{"formula": "Li3Pd2Br7", "sg": "#2", "case": "ISPIN = 1", "xc": "r2SCAN+rVV10", "average volume per atom [Å^3/atom]": 25}